{"compound": "TaC", "space_group": "Fm-3m, #225", "system": "sulfur interstitial migration, stable configuration: substitutional S on the C sublattice plus the ejected C atom", "method": "PBEsol + harmonic transition-state theory on rescaled r²SCAN geometries and vibrations", "remark": "not checked against measurements; the small cell strains the interstitial, raising its energy; the small cell strains the saddle, raising its energy; most of the impurity would be trapped at vacancies, so a measured diffusivity would be lower", "base-10 logarithm of the diffusivity D (m²/s) at 100 °C": -44.4, "base-10 logarithm of the diffusivity D (m²/s) at 400 °C": -27.8, "base-10 logarithm of the diffusivity D (m²/s) at 800 °C": -20.2, "effective activation energy of diffusivity, −k_B d(ln D)/d(1/T), at 400 °C [eV]": 2.75, "common logarithm of the diffusion frequency factor D₀ in m²/s at 400 °C": -7.3}
{"compound": "added hydrogen atom in amorphous Ta75Si25", "system": "averaged over structural models, excluding tunneling", "method": "PBEsol + harmonic transition-state theory on rescaled r²SCAN geometries and vibrations", "remark": "the same calculation in r2SCAN missed its lab check on diffusion barriers; for H in metallic glasses such barriers are mostly above the measured ones; a learned potential made the glass; may be off by several orders of magnitude", "lg(D/(m²·s⁻¹)) at 25 °C": -16.9, "lg(D/(m²·s⁻¹)) at 100 °C": -14.8, "lg(D/(m²·s⁻¹)) at 400 °C": -11.1}
{"compound": "Co", "space_group": "P63/mmc, #194", "system": "helium interstitial migration, ferromagnetic, in the slowest direction, within the (001) plane", "method": "PBEsol + harmonic transition-state theory on rescaled RPBE geometries and vibrations", "remark": "not checked against measurements; rough, as the barrier is comparable to kT; most of the impurity would be trapped at vacancies, so a measured diffusivity would be lower", "base-10 logarithm of the diffusivity D (m²/s) at 100 °C": -8.9, "base-10 logarithm of the diffusivity D (m²/s) at 400 °C": -7.9, "base-10 logarithm of the diffusivity D (m²/s) at 800 °C": -7.4, "effective activation energy of diffusivity, −k_B d(ln D)/d(1/T), at 400 °C [eV]": 0.17, "common logarithm of the diffusion frequency factor D₀ in m²/s at 400 °C": -6.6}
{"compound": "V2AlC", "space_group": "P63/mmc, #194", "system": "chlorine interstitial migration, [001] direction, where diffusivity is lowest", "method": "r²SCAN+rVV10 + harmonic transition-state theory on rescaled r²SCAN geometries and vibrations", "remark": "not checked against measurements; one saddle of the network is mostly a move of host atoms, with an assumed prefactor; most of the impurity would be trapped at vacancies, so a measured diffusivity would be lower", "base-10 logarithm of the diffusivity D (m²/s) at 100 °C": -70.5, "base-10 logarithm of the diffusivity D (m²/s) at 400 °C": -41.5, "base-10 logarithm of the diffusivity D (m²/s) at 800 °C": -28.1, "effective activation energy of diffusivity, −k_B d(ln D)/d(1/T), at 400 °C [eV]": 4.81, "common logarithm of the diffusion frequency factor D₀ in m²/s at 400 °C": -5.4}
{"compound": "Ti2N", "space_group": "P42/mnm", "system": "Cl migration by the interstitial mechanism, at rest Cl takes a site of N and pushes that atom out, in the slowest direction, within the (001) plane", "method": "r²SCAN+rVV10 + harmonic transition-state theory on rescaled r²SCAN geometries and vibrations", "remark": "not checked against measurements; the lowest interstitial has a host atom off its site, which may take a high barrier to reach; in the undisturbed crystal it would dissolve less, bind to vacancies more strongly and perhaps move faster; one saddle of the network is mostly a move of host atoms, with an assumed prefactor; reaching this path from the most stable site may cost more", "base-10 logarithm of the diffusivity D (m²/s) at 100 °C": -45.1, "base-10 logarithm of the diffusivity D (m²/s) at 400 °C": -28.2, "base-10 logarithm of the diffusivity D (m²/s) at 800 °C": -20.2, "effective activation energy of diffusivity, −k_B d(ln D)/d(1/T), at 400 °C [eV]": 2.82, "common logarithm of the diffusion frequency factor D₀ in m²/s at 400 °C": -7.1}
{"compound": "NbAl3", "space_group": "I4/mmm, #139", "system": "chlorine interstitial migration, [001] direction, where diffusivity is lowest", "method": "r²SCAN+rVV10 + harmonic transition-state theory on rescaled r²SCAN geometries and vibrations", "remark": "not checked against measurements; most of the impurity would be trapped at vacancies, so a measured diffusivity would be lower", "base-10 logarithm of the diffusivity D (m²/s) at 100 °C": -21.9, "base-10 logarithm of the diffusivity D (m²/s) at 400 °C": -15.2, "base-10 logarithm of the diffusivity D (m²/s) at 800 °C": -12.0, "effective activation energy of diffusivity, −k_B d(ln D)/d(1/T), at 400 °C [eV]": 1.12, "common logarithm of the diffusion frequency factor D₀ in m²/s at 400 °C": -6.8}
{"compound": "ScAl", "space_group": "Pm-3m, #221", "system": "sulfur interstitial migration", "method": "r²SCAN+rVV10 + harmonic transition-state theory on rescaled r²SCAN geometries and vibrations", "remark": "not checked against measurements; the whole cell distorts at a saddle, so it may depend much on the cell's size; most of the impurity would be trapped at vacancies, so a measured diffusivity would be lower", "base-10 logarithm of the diffusivity D (m²/s) at 100 °C": -21.1, "base-10 logarithm of the diffusivity D (m²/s) at 400 °C": -14.4, "base-10 logarithm of the diffusivity D (m²/s) at 800 °C": -11.3, "effective activation energy of diffusivity, −k_B d(ln D)/d(1/T), at 400 °C [eV]": 1.12, "common logarithm of the diffusion frequency factor D₀ in m²/s at 400 °C": -6.0}
{"compound": "Zr", "space_group": "P63/mmc", "system": "C migration by the interstitial mechanism, in the fastest direction, within the (001) plane", "method": "r²SCAN + harmonic transition-state theory", "remark": "this method missed its lab check on diffusivities", "base-10 logarithm of the diffusivity D (m²/s) at 100 °C": -36.4, "base-10 logarithm of the diffusivity D (m²/s) at 400 °C": -22.8, "base-10 logarithm of the diffusivity D (m²/s) at 800 °C": -16.5, "effective activation energy of diffusivity, −k_B d(ln D)/d(1/T), at 400 °C [eV]": 2.26, "common logarithm of the diffusion frequency factor D₀ in m²/s at 400 °C": -5.9}
{"compound": "an extra He atom in amorphous MoN", "system": "mean over cells, no tunneling", "method": "PBEsol + harmonic transition-state theory on rescaled r²SCAN geometries and vibrations", "remark": "not checked against measurements; an unconverged hop may be higher; the chain of hops may not join up in DFT; a lower path may have been missed; for H in metallic glasses such barriers are mostly above the measured ones; a learned potential made the glass; may be off by several orders of magnitude", "lg(D/(m²·s⁻¹)) at 25 °C": -54.8, "lg(D/(m²·s⁻¹)) at 100 °C": -45.1, "lg(D/(m²·s⁻¹)) at 400 °C": -27.9}
{"compound": "Ti5Si3", "space_group": "P63/mcm, #193", "system": "argon interstitial migration, along [001], the fastest diffusion direction", "method": "r²SCAN + harmonic transition-state theory", "remark": "not checked against measurements; one saddle of the network is mostly a move of host atoms, with an assumed prefactor", "base-10 logarithm of the diffusivity D (m²/s) at 100 °C": -36.8, "base-10 logarithm of the diffusivity D (m²/s) at 400 °C": -23.4, "base-10 logarithm of the diffusivity D (m²/s) at 800 °C": -17.2, "effective activation energy of diffusivity, −k_B d(ln D)/d(1/T), at 400 °C [eV]": 2.22, "common logarithm of the diffusion frequency factor D₀ in m²/s at 400 °C": -6.8}
{"compound": "AuAl2", "space_group": "Fm-3m, #225", "system": "sulfur interstitial migration, stable configuration: substitutional S on the Au sublattice plus the ejected Au atom", "method": "RPBE + harmonic transition-state theory on rescaled r²SCAN geometries and vibrations", "remark": "not checked against measurements; the lowest interstitial has a host atom off its site, which may take a high barrier to reach; in the undisturbed crystal it would dissolve less, bind to vacancies more strongly and perhaps move faster; most of the impurity would be trapped at vacancies, so a measured diffusivity would be lower", "base-10 logarithm of the diffusivity D (m²/s) at 100 °C": -13.7, "base-10 logarithm of the diffusivity D (m²/s) at 400 °C": -10.2, "base-10 logarithm of the diffusivity D (m²/s) at 800 °C": -8.6, "effective activation energy of diffusivity, −k_B d(ln D)/d(1/T), at 400 °C [eV]": 0.58, "common logarithm of the diffusion frequency factor D₀ in m²/s at 400 °C": -5.8}
{"compound": "TiSi2", "space_group": "Cmcm, #63", "system": "helium interstitial migration, [010] direction, where diffusivity is lowest", "method": "RPBE + harmonic transition-state theory on rescaled r²SCAN geometries and vibrations", "remark": "not checked against measurements; the barrier within one plane is at rougher settings; most of the impurity would be trapped at vacancies, so a measured diffusivity would be lower; reaching this path from the most stable site may cost more", "base-10 logarithm of the diffusivity D (m²/s) at 100 °C": -25.7, "base-10 logarithm of the diffusivity D (m²/s) at 400 °C": -16.2, "base-10 logarithm of the diffusivity D (m²/s) at 800 °C": -11.8, "effective activation energy of diffusivity, −k_B d(ln D)/d(1/T), at 400 °C [eV]": 1.59, "common logarithm of the diffusion frequency factor D₀ in m²/s at 400 °C": -4.3}